Calculated properties

When Ba2InOsO6 in Fm-3m is calculated with hybrid DFT (HSE06), the calculated direct band gap is 2.63 eV.
We ran r2SCAN+rVV10 on Ag2HgSiTe4 in I-4 (temperature: 300) and found that its lattice thermal conductivity along [001] at 300 K obtained by solving the BTE with r2SCAN force constants is 0.37 W/mK.
When Y4SiTe3 in Cmmm is calculated with r2SCAN, from the optical spectrum, the ω_p,intra is 3.39 eV.
When CaSmGa2Al2 in Imm2 is calculated with isotropic Eliashberg theory in r2SCAN, the isotropic Eliashberg T_c is 1.7 K.
When Dy3MgMn4Si4 in P4mm is calculated with r2SCAN+DMFT at 600 K with a fixed double counting, the sensitivity of the electrical resistivity to a factor-of-ten decrease in the assumed scattering rate is 4 %, the DMFT-calculated S²/ρ in the PM phase at 600 K is 0.0 μW/(cm K²) and the paramagnetic-state electron thermal conductivity at 600 K from dynamical mean-field theory is 6.0 W/mK.
We ran DFT (r2SCAN) on Ni7SbAs2 in I4/mmm and found that its volume per atom is 12.9 Å3/atom.
When In2AlAsSe3 in P1 is calculated with r2SCAN+rVV10, the magnetization M is 0.00 μB per atom.
We ran DFT (r2SCAN) on LiCu in Fd-3m and found that its ρ_ph(300 K) along the best-conducting direction (r2SCAN, SOC-corrected where applicable) is 11.20 micro-ohm cm.
We ran Boltzmann equation in r2SCAN on pyrite-type lead dioxide (remark: without scattering by electrons) and found that its r2SCAN Boltzmann-transport lattice thermal conductivity anisotropy (highest/lowest direction) at 300 K is 1.00, its lowest directional κ_L at 300 K (r2SCAN, phonon BTE) is 4.78 W/mK and its Tr(κ_L)/3 (r2SCAN, T = 300 K) is 4.78 W/mK.
When SnSiO3 in R-3 is calculated with perturbation theory (r2SCAN), the high-frequency dielectric constant used as input to AMSET is 4.3.
When the Cu2GaBS4 (121) surface in I-4 is calculated with r2SCAN+rVV10 (remark: may be polar), the E_surf is 0.91 J/m2.
We ran DFT (PBEsol) on Mn7Pd9 in I4/mmm and found that its average transport spin polarization P (phonon scattering only) is -46 %, its largest phonon-limited transport spin polarisation along any direction is 48 %, its magnitude of the mean phonon-limited current spin polarization is 46 % and its intrinsic (phonon-limited) resistivity along the easy transport direction at 300 K is 12.57 micro-ohm cm.
When Ni4Al3Ge in R3 is calculated with r2SCAN, for the best-conducting or the mean polarisation (remark: above a zero of ε1 at 0.66 eV that is too damped to count), the lowest plasmon energy for the most conductive or the average polarisation is 19.41 eV.
When Sr3CaHf4O12 in Pm is calculated with PBE0, the formation energy per atom is -3.47 eV atom⁻¹.
We ran DFT (r2SCAN) on the CoGa2Al6 (10-10) surface in P-62m (no spin) and found that its WF is 4.31 eV.
When Sr4GaON3 in Pbca is calculated with DFT (r2SCAN) (remark: without LO-TO splitting), the highest optical phonon frequency at Γ is 707 cm⁻¹.